Crystal	Symmetry	Functional	Formation energy [eV/atom]
Co₅MgY₁₂	Immm	r²SCAN	-0.1
Fe3Al2Ge	P-3m1	r²SCAN	-0.1
Ag₄F₇Li	P1	r²SCAN	-1.6
AsNTh	P2₁/m	r²SCAN	-1.5